{"formula": "Ag2 Cl8 Cu1 Rb3", "sg": "C2/m", "xc": "r2SCAN+U+rVV10", "formation energy [eV/atom]": -1.30}
{"formula": "C1 Ni1 O5", "sg": "P1", "xc": "r2SCAN+U+rVV10", "formation energy [eV/atom]": -0.92}
{"formula": "Sm4Mg3Co2", "sg": "P2/m", "xc": "DFT-r2SCAN", "formation energy [eV/atom]": -0.08}
{"formula": "C2 Mg1 Sc4 Se1", "sg": "P-6m2", "xc": "DFT-r2SCAN", "formation energy [eV/atom]": -0.89}
{"formula": "Co1 Cr1", "sg": "Pm-3m", "xc": "DFT-r2SCAN", "formation energy [eV/atom]": 0.18}
{"formula": "Ni3 Sn4", "sg": "C2/m", "xc": "MS2", "formation energy [eV/atom]": -0.26, "measured": "formation enthalpy -168 kJ/mol (298 K)"}
{"formula": "trivanadium heptoxide (V₃O₇)", "sg": "P2₁", "xc": "r2SCAN+U", "formation energy [eV/atom]": -2.29, "measured": "V3O7 (C2/c): formation enthalpy -2327.9 kJ/mol (298 K)"}
{"formula": "zinc-blende indium(III) antimonide", "sg": "F-43m", "xc": "MS2", "formation energy [eV/atom]": -0.09, "measured": "formation enthalpy -0.161 eV/atom (298 K)"}
{"formula": "NaMoO2", "sg": "P2/c", "xc": "r2SCAN+U", "formation energy [eV/atom]": -1.98}
{"formula": "P2 Sb1 Sr5", "sg": "I4/mcm", "xc": "r2SCAN+rVV10", "formation energy [eV/atom]": -1.25}
{"formula": "RbEuTiO4", "sg": "P4/nmm", "xc": "DFT-r2SCAN", "formation energy [eV/atom]": -2.98}
{"formula": "Al1 Ba2 Ge1", "sg": "P2₁/m", "xc": "DFT-r2SCAN", "formation energy [eV/atom]": -0.50}